Computed values

[r2SCAN + T-matrix and Boltzmann transport] 4H-silicon carbide (P6₃mc), silicon-site nickel, 4H, Si(h) site, charge state -2, 2 unpaired electrons, free-carrier scattering neglected, defect concentration 1×10²⁰ cm⁻³, directionally averaged (remark: this method missed its lab check on dopants that give free carriers; the defect's scattering is probably a little low; leaves out scattering by the defect's spin or reorientation): lattice thermal conductivity κL at 200 K = 295 W/m·K, lattice thermal conductivity κL at 400 K = 128 W/m·K, lattice thermal conductivity κL at 600 K = 87.7 W/m·K